Task: estimate the rev-vdW-DF2//r²SCAN+rVV10 result for the reaction [C4H9S]* + GaMe3 → Me* + [C4H9S]GaMe2 (GaMe3 = trimethylgallium) at a full inhibitor layer of butanethiol (bound by BuSH + OH* → C4H9S* + H2O; 3.3 per nm²) on amorphous HfO2 with 6.7 OH per nm² (1.19 nm² cell) (remark: not checked against measurements; one patch of a glass that a learned potential made).
Answer: overall energy change of reaction from isolated reactants to isolated products 0.75 eV